Calculated properties

Formula	Space group	System	Functional	Remark	Bulk modulus B_0 [GPa]
Cr4Zn2CAs	P-3m1	-	PBEsol	-	175
Mo4S2Se5Te	P3m1	-	GFN1-xTB (tight binding)	doubtful: it relaxed to a cell whose proportions differ from the given one's by over 8%	49
BaAlCuTe2Se	Cmc21	-	PET-OMat-S (machine-learned potential)	-	19
MgCd5S3Te3	P3m1	cell parameters taken from MgHg5S3Te3	r2SCAN	-	44
MoSn2	Fddd	-	PBEsol	-	130
BaRhPb3	I4mm	-	PBEsol	-	59
MgZnGaAl2	I4mm	-	PET-OMAD-S (machine-learned potential)	-	63
Ce2GaAl4Si	Amm2	-	SevenNet-l3i5 (machine-learned potential)	doubtful: it relaxed to a cell whose proportions differ from the given one's by over 8%	80